compound  symmetry  case  theory  remark  surface energy [J/m2]  observed
ordered SnS0.2Te0.8 (11-20)  R-3m, #166  slab thickness = 4.4 Å  PBEsol  -  0.25  -
Zr2TiO6 (100)  P4_2/mnm, #136  slab thickness = 9.5 Å  SevenNet-l3i5+D3(BJ) (machine-learned potential)  -  1.26  -
DyPtSb (110)  F-43m, #216  slab thickness = 4.6 Å  WC  doubtful: it includes the strain energy of another functional's geometry  0.59  -
MnAlSi (110)  I4mm, #107  slab thickness = 4.2 Å  optPBE-vdW  -  1.64  -
KCNSe (010)  P2_1/c, #14  slab thickness = 7.5 Å  r²SCAN  -  0.13  -
BaCaFeN2 (010)  C2/m, #12  slab thickness = 4.9 Å  PBEsol+SOC  not the ground state; doubtful: it includes the strain energy of another functional's geometry  0.61  -
Ca3Cu4Si2  C2/m  (010) surface, 4.0 Å film  r²SCAN  -  1.07  -
Zr (110)  Fm-3m, #225  slab thickness = 7.9 Å  LDA  doubtful: it includes the strain energy of another functional's geometry  1.89  Zr (α (hcp), P63/mmc): mean surface energy 1.9 J/m²